First-principles data

With r2SCAN, we obtain for cubic scandium(III) nitride an electron Fröhlich parameter αe of 0.541, a polaron binding energy E_pol (electron) of 44 meV, a polaronic electron mass of 0.28 m_e, a dimensionless Fröhlich hole–phonon coupling constant of 0.654, a hole polaron binding energy of 54 meV and a hole polaron effective mass of 0.48 m_e. Calculations on spinel cadmium dichromium tetraoxide (Fd-3m, cubic) with r2SCAN+U yield a nearest-neighbour Cr–O distance of 2.01 Å and a nearest-neighbour Cd–O distance of 2.14 Å. Calculations on fluckite (CaMn(HAsO4)2·2H2O) with r2SCAN+U+rVV10 and HSE06 yield a centre of the most intense infrared absorption band of 2972 cm^-1, an intensity of the strongest IR band of 3872 km/mol, an infrared intensity sum of 19238 km/mol and a highest polar longitudinal optical phonon frequency of 3666 cm^-1. Calculations on In2SSn (I-42d, tetragonal) with r2SCAN + spin-orbit coupling (remark: The undoped crystal's own electrons and holes change the coefficient by 10 μV/K or more up to 10¹⁹ per cm³ at 300 K, up to 10²⁰ at 600 K and up to 10²⁰ at 900 K, and the second set's often at heavier doping and lower temperature too. Those values, of which some even have their sign reversed, hang on the gap, and on giving electrons and holes the same relaxation time. r2SCAN can close a real gap. HSE06 gives these bands a gap of 0.25 eV) yield a Seebeck coefficient at zero doping and T = 300 K of -60 uV/K, a Seebeck coefficient at zero doping and T = 600 K of -65 uV/K and a Seebeck coefficient at zero doping and T = 900 K of -68 uV/K. Calculations on Sr2PbO4-type manganese(II) orthogermanate with r2SCAN+U yield a lattice vibrational free energy at 50 K of 65 meV/atom, a lattice vibrational free energy at 100 K of 64 meV/atom, a lattice vibrational free energy at 200 K of 56 meV/atom, a lattice vibrational free energy at 298 K of 41 meV/atom, a lattice vibrational free energy at 600 K of -42 meV/atom and a lattice vibrational free energy at 1000 K of -208 meV/atom. With r2SCAN, we obtain for magnesium orthovanadate (R-3m, rhombohedral) (for T = 300 K) a cubic anharmonic force as a percentage of the harmonic force at classical thermal displacements of 15, a percentage of the inverse lifetime of heat-carrying phonons due to four-phonon collisions of 5 and a tunnelling contribution as a percentage of thermal conductivity of 5. Calculations on Ag2CuInS4 (I-4) (at 300 K) with r2SCAN yield an upper cut-off frequency enclosing 50% of the integrated spectral thermal conductivity κ(ω) for 100 nm grains of 34 cm^-1 and an upper cut-off frequency enclosing 90% of the integrated spectral thermal conductivity κ(ω) for 100 nm grains of 80 cm^-1. With r2SCAN, we obtain for RbClO4 (Pnma) a highest polar longitudinal optical phonon frequency of 1194 cm^-1.